[r2SCAN ΔSCF on r2SCAN+rVV10 geometries] clean Ru(0001), Br atom (bonded to Ti, and to 3 Ru of the surface; one of 2 alike) of intact adsorbed TiBr4, at a coverage of 0.99/nm² (remark: not checked against measurements; partly dissociated, with a bond stretched by over 18%): chemical shift of the bromine 3d5/2 binding energy relative to bromine bonded to titanium in TiBr4 vapour, corrected by adding the work function of the adsorbate-free surface = -1.38 eV, Br 3d5/2 CLS in the initial-state approximation, relative to Br bonded to Ti in gas-phase TiBr4, after addition of the adsorbate-free slab's work function = 1.20 eV, Br 3d5/2 final-state shift (screening part only) vs. Ti-bonded Br in TiBr4(g), after adding the adsorbate-free surface work function = -2.58 eV
[HSE06 ΔSCF on r2SCAN+rVV10 geometries] NH2- and NH-covered beta-phase Si3N4(0001) (6.0 and 6.0 per nm², respectively), Br atom (bonded to Ti; accepting 2 H bonds from N; one of 4 alike) of intact adsorbed TiBr4, at a coverage of 0.67/nm² (remark: not checked against measurements; less sure, as electrons probably drifted into a level that the hole pulls down): Br 3d5/2 binding energy shift relative to Br bonded to Ti in gas-phase TiBr4 = -3.12 eV
[RPBE ΔSCF on r2SCAN+rVV10 geometries] clean Cu(111), Br atom (bonded to 3 Cu of the surface; one of 2 alike) of reacted Br2 (split into 2 × Br (on Cu)), at a coverage of 1.14/nm² (remark: not checked against measurements; other products may be lower): Br 3d5/2 core-level shift vs. Br-bonded Br in gaseous Br2 (adsorbate-free surface work function added to the binding energy) = -3.97 eV
[RPBE ΔSCF on r2SCAN+rVV10 geometries] bare Ir(111), Br atom (bonded to 2 Ir of the surface; one of 2 alike) of reacted SiBr4 (split into Br2Si (on Ir) and 2 × Br (on Ir)), coverage 0.98 per nm² (remark: not checked against measurements; other products may be lower): chemical shift of the bromine 3d5/2 binding energy relative to bromine bonded to silicon in SiBr4 vapour, corrected by adding the work function of the adsorbate-free surface = -2.40 eV
[HSE06 ΔSCF on r2SCAN+rVV10 geometries] amorphous Al2O3 with 7.2 OH per nm², Br atom (bonded to Hf, and to Al of the surface) of intact adsorbed HfBr4, coverage 0.90 per nm² (remark: not checked against measurements; one small patch, and a learned potential made the glass; the surface is metastable, as it has a lower form; a bond of the surface opens): Br 3d5/2 binding energy shift relative to Br bonded to Hf in gas-phase HfBr4 = -2.37 eV
[RPBE ΔSCF on r2SCAN+rVV10 geometries] clean Rh(111), Br atom (bonded to 3 Rh of the surface) of adsorbed atomic Br, at a coverage of 1.01/nm² (remark: not checked against measurements): chemical shift of the bromine 3d5/2 binding energy relative to bromine bonded to hydrogen in HBr vapour, corrected by adding the work function of the adsorbate-free surface = -3.19 eV
[RPBE ΔSCF on r2SCAN+rVV10 geometries] bare NiAl(110), Br atom (bonded to Ti, and to Al of the surface; one of 4 alike) of intact adsorbed TiBr4, coverage 1.08 per nm² (remark: not checked against measurements): chemical shift of the bromine 3d5/2 binding energy relative to bromine bonded to titanium in TiBr4 vapour, corrected by adding the work function of the adsorbate-free surface = -2.31 eV
[HSE06 ΔSCF on r2SCAN+rVV10 geometries] α-cristobalite SiO2(101) slab with single (Q3) silanols at a coverage of 4.9 nm⁻², Br atom (bonded to Zr; one of 4 alike) of intact adsorbed ZrBr4, at a coverage of 0.61/nm² (remark: not checked against measurements): Br 3d5/2 binding energy shift relative to Br bonded to Zr in gas-phase ZrBr4 = -1.46 eV
[RPBE ΔSCF on r2SCAN+rVV10 geometries] clean W(110), Br atom (in Br4Hf; bonded to Hf, and to W of the surface; one of 2 alike) of reacted HfBr4 (split into Br2Hf (on W) and 2 × Br (on W)), at a coverage of 0.88/nm² (remark: not checked against measurements; other products may be lower): chemical shift of the bromine 3d5/2 binding energy relative to bromine bonded to hafnium in HfBr4 vapour, corrected by adding the work function of the adsorbate-free surface = -1.90 eV
[RPBE ΔSCF on r2SCAN+rVV10 geometries] bare RuAl(110), Br atom (bonded to H, and to Ru of the surface) of intact adsorbed HBr, coverage 1.00 per nm² (remark: not checked against measurements; at best metastable, as a reacted form is lower): chemical shift of the bromine 3d5/2 binding energy relative to bromine bonded to hydrogen in HBr vapour, corrected by adding the work function of the adsorbate-free surface = -2.07 eV